Calculated properties

With PBE+D3(BJ), we obtain for InGa₃Se₃S (space group P3m1, No. 156) (+0.5% uniaxial strain parallel to [0001]) (remark: without LO-TO splitting) a top zone-centre optical mode of 300 cm-1.

Calculations on Bi₄PO₄Br (space group C2/m, No. 12) with SevenNet-0 (machine-learned potential) (remark: without LO-TO splitting) yield a top zone-centre optical mode of 433 cm-1.